DFT results

amorphous InGaZnO4 with a low mass density of 4.75 g cm⁻³, O atom (bonded to 1 In, 1 Ga and 2 Zn; 3.79 Å from the defect) at an O vacancy holding two H (charge +2; as one H on metal and a hydroxyl; the missing O was bonded to 2 In, 1 Ga and 1 Zn; nearest metals Zn at 2.0 Å, Ga at 2.1 Å, In at 2.6 Å, In at 2.7 Å and Ga at 3.3 Å); r2SCAN meta-GGA (remark: not checked against measurements; a learned potential made the glass; without the cell's charged background, about 0.2 eV higher per unit of positive charge; with the core hole its sign may differ); initial-state O 1s binding-energy shift (relative to its element's mean in the defect-free film): 0.10 eV; initial-state O 1s binding-energy shift (relative to the same atom without the defect): 0.07 eV